DFT results

Crystal	Space group	Theory	Remark	ΔHf [eV atom⁻¹]
CsRb2KF4	Imm2	SG4	doubtful: it includes the strain energy of another functional's geometry	-2.50
AgBSe₂	#122	MS-PBEl	-	-0.04
K3LuNb2O8	P-3m1	AM05	doubtful: it includes the strain energy of another functional's geometry	-2.67
As₃AlN₃Sb	#8	DFT-r2SCAN	-	0.26
TaVSi₄ (tantalum vanadium silicide)	#8	MS2	doubtful: it includes the strain energy of another functional's geometry	0.04
Ti3Ge	Pm-3n	DFT (LDA)	-	-0.49
HgZn₂SeTe₂	#44	rSCAN	doubtful: it includes the strain energy of another functional's geometry	-0.49
Ga5P3Se3	Pmm2	rSCAN	-	-0.60
IrPdO₄ (iridium palladium oxide)	#65	DFT-HSE06	-	-0.52
Hf-W-Al compound Hf₃WAl₂	#164	DFT-PBEsol	-	-0.28
Sc₄Ge₂Br₃Cl	#8	DFT (LDA)	doubtful: it includes the strain energy of another functional's geometry	-1.60
SrTiN2	P4/nmm	DFT-r2SCAN	-	-1.65
HfGe (hafnium germanide)	#62	PET-OMat-S (machine-learned potential)	-	-0.63
In2PAs	I-42d	PET-OMAD-S (machine-learned potential)	-	-0.20
Ta₃NbW₂C₃ (tantalum niobium tungsten carbide)	#156	PET-OMat-S (machine-learned potential)	-	-0.42
SrMgO₂ (strontium magnesium oxide)	#166	PBEsol+D3(BJ)	doubtful: it includes the strain energy of another functional's geometry	-2.76